compound	symmetry	case	theory	remark	result
ScAg<sub>3</sub>Zn<sub>2</sub>	No. 194	(10-10) facet, film thickness 11.6 Å	HSE06	-	DOS near E<sub>F</sub> (about ±0.2 eV) 0.388 states/eV per atom
Co<sub>4</sub>NiPd<sub>3</sub>	No. 187	-	PBEsol	-	mean atomic volume 12.2 A^3/atom
BaCu<sub>3</sub>O<sub>4</sub>	No. 65	-	BEEF-vdW	doubtful: the run may have ended in a false, metastable or unconverged electronic or spin state	largest on-site spin moment 0.000 μB
NbMoN2	Pmma	neutral N interstitial, 32-atom cell, from the pure elements	r2SCAN	-	energy of formation 2.57 eV
ordered Mg<sub>0.25</sub>Zn<sub>0.75</sub>Se<sub>0.25</sub>Te<sub>0.75</sub>	No. 8	neutral zinc vacancy (V<sub>Zn</sub>) (next to 4 Te), 32-atom cell, chemical potentials of the pure elements	r2SCAN	-	energy of formation 2.73 eV
Hf<sub>4</sub>Nb<sub>2</sub>Al<sub>3</sub>C<sub>3</sub>	No. 15	substitutional zinc on the aluminum site (Zn<sub>Al</sub>) (site 2 of 2), 1/6 substitution	SCAN+rVV10	-	DOS near E<sub>F</sub> (about ±0.4 eV) 0.350 states/eV per atom
Ta<sub>2</sub>MoGa	No. 123	-	rev-vdW-DF2	-	DOS near E<sub>F</sub> (about ±0.4 eV) 0.590 states/eV per atom
HfSnS<sub>2</sub>Te<sub>2</sub>	No. 156	-	OFR2	-	DOS near E<sub>F</sub> (about ±0.4 eV) 0.331 states/eV per atom
GaAlIn4P3Sb3	Pmm2	-	HSE06	-	calculated bandgap 0.48 eV
D0c Pt<sub>3</sub>Al	-	substitutional lead on the platinum site (Pb<sub>Pt</sub>) (site 1 of 2), 1/24 substitution	PET-OMat-S (machine-learned potential)	-	substitutional energy 1.59 eV
Co2AlGe	P4/mmm	In substituting for Ge, 1 in 8	HSE06	doubtful: the cells may be in different spin or electronic states, so their differences needn't come from the stated change	substitutional energy -4.01 eV
ordered SrPt<sub>2</sub>Ga<sub>0.5</sub>Al<sub>1.5</sub>	No. 115	neutral antisite platinum on the aluminum sublattice (Pt<sub>Al</sub>) (4-fold site), 30-atom cell, chemical potentials of the pure elements	PBEsol	-	energy of formation 0.85 eV
Zr3Ge2	P4/mbm	Nb substituting for Zr (4-fold site), 1 in 18	r2SCAN+D3(BJ)	-	substitutional energy 0.45 eV
IrIn3	Pnma	(100) surface, 3.7 Å film	PBEsol	-	DOS near E<sub>F</sub> (about ±0.4 eV) 0.492 states/eV per atom
ordered K<sub>2</sub>CuAs<sub>0.5</sub>Sb<sub>0.5</sub>	No. 38	substitutional tellurium on the arsenic site (Te<sub>As</sub>), 1/4 substitution	r2SCAN	-	lattice parameter a 6.199 angstrom; lattice parameter b 10.32 angstrom; unit-cell edge length c 7.702 angstrom; average distance from the impurity site to the 2 nearest atoms 2.597 angstrom; volume change per atom 1.991 %
ordered Sn<sub>0.125</sub>Ge<sub>0.875</sub>	No. 6	substitutional phosphorus on the germanium site (P<sub>Ge</sub>) (site 14 of 14), doped with 7.14% phosphorus	r2SCAN	-	DOS near E<sub>F</sub> (about ±0.4 eV) 0.180 states/eV per atom
Y<sub>2</sub>Sc<sub>4</sub>AlN<sub>7</sub>	No. 166	neutral scandium vacancy (V<sub>Sc</sub>) (site 2 of 2), 42 atoms per supercell	r2SCAN	-	avg. 1NN radial relaxation around the defect (+ outward, − inward) 0.170 angstrom; maximum host-atom displacement 0.198 angstrom
Mn<sub>2</sub>VS<sub>4</sub>	No. 12	-	PBEsol	-	mean atomic volume 14.2 A^3/atom
OsO<sub>2</sub>Cl<sub>2</sub>	No. 139	free-standing 2D crystal, 1 ML	PBEsol+SOC	doubtful	DOS near E<sub>F</sub> (about ±0.2 eV) 0.916 states/eV per atom; largest on-site spin moment 0.037 μB
NiSbAs	No. 31	(010) facet, film thickness 9.8 Å	HSE06	-	DOS near E<sub>F</sub> (about ±0.2 eV) 0.201 states/eV per atom
Fe3Sn	Pm-3m	(111) surface, 4.3 Å film	PBEsol	doubtful	DOS near E<sub>F</sub> (about ±0.2 eV) 1.140 states/eV per atom; spin polarization around the Fermi energy -62.00 %
Nb2Sn3S10	C2/m	sheet, 2 layers	r2SCAN	-	ionisation energy 5.87 eV
A15 Ta3Au	Pm-3n	W substituting for Ta, 1 in 24	r2SCAN	-	substitutional energy 0.53 eV
TiSnS2Se2	P-3m1	Nb substituting for Ti, 1 in 4	LDA	doubtful: it includes the strain energy of another functional's geometry	substitutional energy 0.88 eV
CsRb4F5	C2/m	-	r2SCAN	-	mean atomic volume 23.3 A^3/atom
LaRhBN	No. 129	(001) facet, film thickness 7.5 Å	r2SCAN	-	surface energy σ 1.04 J m-2
La<sub>6</sub>AsS<sub>5</sub>	No. 12	-	r2SCAN	-	lattice parameter a 7.273 angstrom; lattice parameter b 12.60 angstrom; unit-cell edge length c 7.270 angstrom; density ρ 5.651 g cm⁻³; average nearest-neighbor distance ⟨d<sub>NN</sub>⟩ 2.960 angstrom; average distance d<sub>avg</sub> from As to the 6 nearest atoms 2.991 angstrom
ordered Zr<sub>0.75</sub>Ti<sub>0.25</sub>Te<sub>2</sub>	No. 12	neutral tellurium vacancy (V<sub>Te</sub>) (site 4 of 4), 24 atoms per supercell	LDA	-	DOS near E<sub>F</sub> (about ±0.4 eV) 0.536 states/eV per atom
Ir<sub>3</sub>Pt	No. 166	(11-20) facet, film thickness 8.2 Å	HSE03	-	DOS near E<sub>F</sub> (about ±0.2 eV) 0.962 states/eV per atom
HfRhPtZn	No. 119	neutral zinc vacancy (V<sub>Zn</sub>), 32 atoms per supercell	HSE06	-	DOS near E<sub>F</sub> (about ±0.4 eV) 0.262 states/eV per atom
Ba<sub>4</sub>PBiO	No. 107	(100) facet, film thickness 12.8 Å	HSE06	doubtful: it includes the strain energy of another functional's geometry	surface energy σ 0.54 J m-2
ScHfZr2N4	P2/m	neutral Sc vacancy, 32-atom cell, from the pure elements	PET-OMAD-S (machine-learned potential)	-	energy of formation 4.23 eV